Computed values

Within DFT (r2SCAN), Rb3NaPbO4 in P21/c is found to have a ΔE(VB1–VB2) of 0.00 eV.
Within r²SCAN+U shifted to the HSE06 gap, Na2LaCeF8 in I-4m2 is found to have a direct absorption edge (α = 1 μm⁻¹) of 5.81 eV, a calculated optical absorption onset relative to E_g of 1.13 eV, a direct absorption edge (α = 10 μm⁻¹) of 10.30 eV, a coefficient of direct absorption for 589 nm light of 0.00 per μm and an ideal solar cell efficiency for a 0.5 μm thick absorber with direct absorption only of 0.0 %.
Within r²SCAN+U, MgCoSn2V3(PO4)6 in P1 is found to have a magnitude of the Co spin magnetic moment with spin-orbit coupling of 2.57 μ_B and a net spin magnetisation including spin-orbit coupling of 2.00 μB per formula unit.
Within DFT (r2SCAN), BaAg3In2 in P6/mmm is found to have an average atomic basin volume of barium from Bader analysis of 28.6 Å³, an average atomic basin volume of silver from Bader analysis of 24.6 Å³ and an average atomic basin volume of indium from Bader analysis of 23.2 Å³.